formula  space group  case  method  remark  electron effective mass [m_e]
rhombohedral Fr4ZnP2  R-3m, rhombohedral  -  r2SCAN meta-GGA  -  0.24
tetragonal LaSc2O4I  P4/mmm, tetragonal  -  SCAN  doubtful: the cell isn't fully relaxed  0.76
monoclinic AlGaV2O8  Cm, monoclinic  -  r2SCAN meta-GGA  doubtful  2.27
tetragonal Ag2InAlTe4  I-4, tetragonal  -  DFT (PBEsol)  -  0.06
orthorhombic Mg2GaAsN4  Pmn21, orthorhombic  -  r2SCAN meta-GGA  -  0.24
hexagonal RbTaSe2  P-6m2, hexagonal  -  r2SCAN meta-GGA  -  0.59
trigonal BaCa2Sb2  P-3m1, trigonal  -  r2SCAN meta-GGA  -  0.54
monoclinic Y6Al5InO18  Cm, monoclinic  -  DFT (PBEsol)  -  0.53
orthorhombic Ga2Al2As3Sb  Cmm2, orthorhombic  -  DFT (PBEsol)  -  0.06
monoclinic BaSrSn2Te4  P2/m, monoclinic  -  rev-vdW-DF2  -  0.20
rhombohedral CdSiF6  R-3, rhombohedral  -  HSE06 hybrid DFT  -  0.60
Rb2PdF3Br  Amm2  -  DFT (PBEsol)  doubtful  1.51
monoclinic K2Cd2SnTe4  C2/m, monoclinic  -  mTASK  doubtful  0.36
CaZrP2O8  C2/m  -  r2SCAN meta-GGA  -  1.68
orthorhombic Cu3Au3As2  Fmmm, orthorhombic  -  TASK  -  0.09
tetragonal Ag2GaAlSe4  I-42m, tetragonal  -  r2SCAN meta-GGA  -  0.12
rock-salt caesium fluoride  Fm-3m, cubic  +2.25% biaxial strain in the (001) plane, other dimensions held  vdW-DF2  -  0.42
trigonal Al2CF2  P-3m1, trigonal  -  r2SCAN meta-GGA  -  0.49
monoclinic Rb2MgZnSTe2  Cm, monoclinic  -  DFT-LDA  -  0.20
tetragonal MgZn4Te5  I-4, tetragonal  -  HLE16  -  0.18
InGa4Sb5  Imm2  -  r2SCAN meta-GGA  doubtful: the gap is so narrow that the bands may be inverted  0.02
tetragonal Ga5P2As2Sb  I-4m2, tetragonal  -  DFT-LDA  -  0.05
monoclinic LiZrAsO5  C2/c, monoclinic  -  AM05  -  0.68
cubic Mg4SnSiO8  F-43m, cubic  -  optB86b-vdW  -  0.34